Computed values

unsupported MgO(210) film (NaCl structure, Fm-3m, 16 cation layers), (2×1) surface cell of 39 Å², 2 H₂O adsorbed per side | r2SCAN+rVV10 (remark: not checked against measurements) | in-plane surface stress τ in the direction of the 8.37 Å cell vector (positive in tension) 0.54 N/m | transverse surface stress (90° to the 8.37 Å cell axis, tensile > 0) -0.45 N/m | abs. shear surface stress (along the 8.37 Å cell axis) 0.33 N/m